Computed values

[optB86b-vdW on r²SCAN geometries] iridium monosilicide (space group Pnma), Mn in solid solution, chemical-potential range limited by precipitation of the pure elements or by vacancies forming spontaneously, without other compounds as competing phases (remark: the same calculation in r2SCAN missed its lab check): Ir-rich equilibrium activation enthalpy of diffusion via V_Ir, with its most stable site as the zero of energy = 4.23 eV, Q (V_Ir mechanism, equilibrium, Si-rich, from the most stable site) = 2.93 eV